{"compound": "breakdown of Ru(C₂H₄)Cl₃ already adsorbed on ruthenium (0001) into RuCl₃* and C₂H₄*", "method": "optB88-vdW//rev-vdW-DF2", "remark": "the same calculation in rev-vdW-DF2 missed its lab check; further bonds break past the saddle", "activation energy from the adsorbed reactant [eV]": 0.55}
{"compound": "clean amorphous Al₂O₃ surface", "system": "reaction Al* + 3 HCl(g) + 2 PMe3(g) → Al vacancy holding 3 H + AlCl3(PMe3)2(g) at a top Al atom (originally bonded to 3 O), 1.11 nm² surface cell", "method": "HSE06-D3(BJ)//r2SCAN+rVV10", "remark": "not checked against measurements; one patch of a glass that a learned potential made", "overall reaction energy per atom removed [eV]": -4.64}